Computed values

## Fr₂MnI₆ (Fm3̄m)
r2SCAN+U+rVV10 results
V_zz(Fr): 0.00 ×10²¹ V/m²
V_zz(Mn): 0.00 ×10²¹ V/m²
V_zz(I): 48.8 ×10²¹ V/m²
asymmetry parameter of the electric field gradient at I: 0.00
I NQCC (absolute value): 812 MHz
position of the highest-frequency peak in the iodine NQR spectrum: 244 MHz

## Ti₃BBi (Cmcm)
DFT (r2SCAN) results
V_zz(B): 0.23 ×10²¹ V/m²
asymmetry parameter of the electric field gradient at B: 0.01
B NQCC (absolute value): 0.229 MHz
position of the highest-frequency peak in the boron NQR spectrum: 0.114 MHz
V_zz(Bi): -24.3 ×10²¹ V/m²
asymmetry parameter of the electric field gradient at Bi: 0.90